formula & space group & system & experimental value & functional & remark & result \\
\hline
Au2InSb & R-3m & +1.6% uniaxial deformation along [1-100] & - & HSE06 hybrid DFT & - & atomic volume 23.0 Å3/atom \\
Li2CrOCl5 & Cm & - & - & vdW-DF-cx & - & net spin moment 0.11 Bohr magnetons per atom \\
InB4NAs4 & R3m & - & - & PET-MAD-S 1.6 (machine-learned potential) & - & atomic volume 14.1 Å3/atom \\
YScCuIn & F-43m & - & - & HSE06 hybrid DFT & - & calculated energy band gap 0.00 eV \\
Ga2SbS4 & I4/m & - & - & GGA-PBEsol & without LO-TO splitting & highest Γ-point phonon frequency 384 1/cm \\
GaCdSbSe & R3m & biaxially strained by -1% in the (0001) plane & - & HSE06 hybrid DFT & - & strain component in the direction normal to (0001) 0.581 % \\
HgCd2MgTe4 & Amm2 & - & - & r2SCAN meta-GGA & - & atomic volume 34.9 Å3/atom \\
Ni2ReTi3 & P4/mmm & +1.5% uniaxial deformation along [100] & - & MACE-MPA-0 (machine-learned potential) & - & frequency of the lowest Γ-point optical mode (negative values denote imaginary frequencies) 72.92 1/cm \\
AgRh3 & Cmmm & - & - & r2SCAN meta-GGA & - & E_f 0.25 eV per atom \\
MnP-type NiSi & - & -3% uniaxial deformation along [001] & unstrained NiSi (Pnma): resistivity 14 μΩ cm & r2SCAN meta-GGA & - & ρ(300 K) 8.5 micro-ohm cm \\
GaW4Ge & P4/mmm & - & - & rSCAN & doubtful: it includes the strain energy of another functional's geometry & E_f 0.22 eV per atom \\
zinc-blende AlP & - & - & cohesive energy 4.2 eV per atom (zincblende) & AFQMC & - & cohesive energy 4.306 eV per atom \\
CaScPO & Pmma & - & - & HSE06 hybrid DFT & - & maximum zone-centre phonon frequency ω_max of the modelled cell 542.3 1/cm \\
PbLa2TiO6 & R-3 & - & - & GGA-PBEsol & - & frequency of the lowest Γ-point optical mode (negative values denote imaginary frequencies) 77.26 1/cm; mean clamped-ion dielectric constant 6.364; long-wavelength index of refraction (isotropic average) 2.523; extraordinary minus ordinary refractive index -0.087 \\
FeV2 & P-3m1 & under 7.5 GPa pressure & - & r2SCAN meta-GGA & without LO-TO splitting & highest Γ-point phonon frequency 334 1/cm \\
AlGa3N2SbP & Cm & - & - & optB88-vdW & - & E_f -0.25 eV per atom \\